First-principles data

With optB88-vdW on rev-vdW-DF2 geometries, we obtain for an ordered monolayer of the carboxylic acid C13H10O2 (R-COOH → RCOO* + ½ H2, R = biphenyl-4-yl) on clean Ir(111) (coverage 4.49 molecules nm⁻², 2 per surface cell) (remark: not checked against measurements; noisy by about 0.05 eV) a work function of the uncoated surface of 5.78 eV.

With r²SCAN+rVV10 on rev-vdW-DF2 geometries, we obtain for an ordered monolayer of the amine C4H11N (R-NH2 → RNH2*, R = butyl) on clean Al(111) (coverage 4.84 molecules nm⁻², 1 per surface cell) (remark: not checked against measurements) a work function of the uncoated surface of 4.21 eV.